When a Zn atom (bonded to 4 O; 3.62 Å from the defect) at an O vacancy (charge 0; the missing O was bonded to 2 Ga and 1 Zn; nearest metals Zn at 1.4 Å, Ga at 1.6 Å, Ga at 2.6 Å, Ga at 3.2 Å and Zn at 3.5 Å) in a-InGaZnO4 model prepared by cooling at 3 K/ps is calculated with LAK on r2SCAN geometries (remark: such values missed their lab check; a learned potential made the glass), the nuclear quadrupole coupling constant C_Q of ⁶⁷Zn is 9.8 MHz.